- unsupported (0001)-oriented slab of 4 cation layers from the P-3m1 hexagonal polymorph of La₂O₃, Miller indices referred to a 3.9 × 3.9 × 6.1 Å cell, 2×2 surface cell, 1 H₂O adsorbed per 53 Å² cell on each surface: one-shot HSE06 on r2SCAN+rVV10 orbitals and geometries (remark: not checked against measurements; it may have no barrier to the lower form; only metastable) energy relative to the bulk hexagonal (P-3m1) phase and free H2O at 0 K 197.4 meV per cation